{"compound": "hydroxylated ZrO2(-111) in the monoclinic phase, with 4.5 bridging OH/nm²", "system": "reaction O-H* + HfCl4 → O-HfCl3* + HCl at a full inhibitor layer of acetylacetone (enol) (bound by Hacac + OH* → C5H7O2* + H2O; 3.0 per nm²), less one molecule per cell,, surface cell area 1.33 nm², p = 10 Pa", "method": "transition-state theory on optB88-vdW//r²SCAN+rVV10", "remark": "not checked against measurements; a lower path may exist; from a constrained structure, not a true saddle; the reference layer relaxed to a lower form; the top may be a constrained point on the way into the layer; with estimated vibrations", "Arrhenius activation energy at 250 °C, relative to the adsorbed state [eV]": 0.71, "log10 k_fwd (k_fwd in s⁻¹, adsorbed reactant) at 250 °C": 6.7, "log10 of the reactive uptake coefficient at 250 °C": 0.0}
{"compound": "vacant O site in amorphous In–Ga–Zn oxide (In:Ga:Zn = 5:1:3)", "system": "arithmetic mean over O sites with 4-fold coordination by In", "method": "DFT (r2SCAN)", "remark": "a learned potential made the glass; not checked against measurements", "energy offset from the mean O site, q = +2 [eV]": -0.09}
{"compound": "C–Ga pair (neutral atoms, isolated)", "system": "lowest-lying state found, taken as positive with the positive pole at Ga", "method": "scalar-relativistic r²SCAN", "dipole moment function μ(R) at R = 0.4 Å [D]": 0.57, "dipole moment function μ(R) at R = 0.45 Å [D]": -0.22, "dipole moment function μ(R) at R = 0.5 Å [D]": -0.76, "dipole moment function μ(R) at R = 0.6 Å [D]": -0.87, "dipole moment function μ(R) at R = 0.7 Å [D]": 0.98, "dipole moment function μ(R) at R = 0.8 Å [D]": 1.25}
{"compound": "diamond-cubic Ge", "space_group": "#227", "system": "substitutional sulfur complexed with a lattice vacancy, at the measured lattice, charge -2, atom: Ge with 1 S at 2.41 Å and 3 Ge at 2.45 to 2.48 Å, 2.4 Å from the defect", "method": "HSE06 ΔSCF on r²SCAN geometries", "remark": "such values missed their lab check; one k-point can split like atoms by about 0.3 eV", "Ge 2p core-level shift relative to the perfect crystal [eV]": 0.38}
{"compound": "tetragonal (P42/nmc) ZrO2 with Mg on 3.12% of the cation sites and compensating vacancies on 1.56% of the O sites", "system": "clamped to the polar phase's (111) plane at +1% biaxial strain, in its own lowest orientation, one quasi-random Zr31MgO63 cell", "method": "DFT (PBEsol)", "remark": "the same calculation in r2SCAN+rVV10 missed its lab check", "average low-frequency dielectric constant at constant strain": 53.3, "out-of-plane static dielectric constant (constant strain, fourfold axis ~55° from the surface normal)": 37.9, "smallest principal static relative permittivity, strain-clamped": 20.3, "intermediate principal component of the static permittivity tensor (clamped)": 50.2, "greatest principal value of the static relative permittivity tensor at zero strain change": 89.5}
{"compound": "1T-PdTe2", "system": "crystal structure from r2SCAN", "method": "hybrid DFT (HSE06)", "remark": "without dispersion, so weakly bound layers or chains may lie too far apart", "⟨vF⟩ [×10⁵ m/s]": 9.13}
{"compound": "4H-SiC", "system": "rhodium interstitial, net magnetization 1 μB (q = +2), 2 μB (q = +1)", "method": "hybrid DFT (HSE06)", "remark": "the spin is unsure; such values missed their lab check", "spectral width of the emission at T = 0 K (e⁻ capture, initial q = +2) [eV]": 0.36}
{"compound": "gas-phase reaction MoF(OH)4 → MoF(OH)3 + OH", "method": "ωB97M(2)//PBE0-D3(BJ)", "remark": "not checked against measurements", "DH_298 (bond dissociation enthalpy) [kJ mol⁻¹]": 348.8}
{"compound": "Cl adlayer on IrSi(011) with Si termination, indexed with b < a < c", "system": "simulation cell of 1.57 nm² in the surface plane", "method": "rev-vdW-DF2", "work function Φ at 10.2 nm⁻² [eV]": 6.00, "average Bader charge per adsorbate at a coverage of 10.2 nm⁻² [e]": -0.51}
{"compound": "the reaction Ru(acac)3* → Ru(CH3C(O)CHC(CH2)O)(acac)2* + H* on Ru(0001) precovered with 13.2 Al per nm²", "system": "1.59 nm² cell, acac: acetylacetonate", "method": "optB88-vdW//rev-vdW-DF2", "remark": "the same calculation in rev-vdW-DF2 missed its lab check on clean surfaces' barriers; the surface itself rearranges; the search may have missed a lower arrangement of the layer", "Ea,app (from the gas-phase reactant) [eV]": -2.14, "difference in gas-referenced transition-state energy between the covered and clean surfaces (covered − clean) [eV]": 0.75}
{"compound": "polar orthorhombic (Pca21) ZrO2 with La on 6.25% of the cation sites, Al on 6.25% of the cation sites and compensating vacancies on 3.12% of the O sites", "system": "stress-free, one quasi-random Zr28La2Al2O62 cell", "method": "r²SCAN+rVV10", "remark": "the polar phase is strongly distorted", "average QTAIM atomic charge of La [e]": 2.15, "average QTAIM atomic charge of Zr [e]": 2.68, "average QTAIM atomic charge of Al [e]": 2.58, "average QTAIM atomic charge of O [e]": -1.36}
{"compound": "(32-52) boundary between twin-related grains of WC-type MoP", "method": "LAK + Landauer transport", "remark": "the same calculation in r2SCAN missed its lab check on pure metals' clean boundaries", "area-normalized resistance [fΩ m²]": 3.34, "electron reflection coefficient R (mean) [%]": 67.4, "area-normalised Landauer conductance, G/A [×10¹⁵ S/m²]": 0.2016}